Simulation summary

1. amorphous HfO2 with 6.7 OH per nm², then modified (added HCl: 6.7 per nm²), recoil ejection of H3O from the surface, kick along the outward normal to the group H3O as a whole, which has no covalent bonds to the surface and whose O lies 0.41 Å below the highest atom, 1.19 nm² cell at 0 K, one trajectory after a recoil of 3.361 eV: r²SCAN molecular dynamics (remark: may be off, as the trajectory didn't conserve energy well; a learned potential made the glass) potential energy gain after 102.64 fs 1.96 eV, potential energy gain after 126.38 fs 1.63 eV
2. Si(111) surface with every top-layer atom capped by a single H, one impact of a neutral 25 eV Ar atom, incident along the normal, on a line that passes 1.72 Å from H 1.5 Å above the top and 1.72 Å from Si at the top, slab at 0 K, depths below the host's highest atom, negative above it: r²SCAN molecular dynamics (remark: one trajectory, not a mean) potential energy gain after 39.7 fs 9.33 eV, potential energy gain after 47.6 fs 9.70 eV, potential energy gain after 75.4 fs 16.78 eV, potential energy gain after 205.8 fs 15.49 eV, potential energy gain after 369.1 fs 13.61 eV, potential energy gain after 532.1 fs 11.13 eV